DFT results

Within PET-OMAD-S (machine-learned potential), Zr3Si3N8 (R3) (remark: without LO-TO splitting) is found to have an ω_max(Γ) of 878 1/cm.